Task: estimate the DFT (r2SCAN) result for the (2 0 -3) facet of monoclinic titanium cadmium oxide (Ti4Cd2O) (C2/m).
Answer: work function 3.71 eV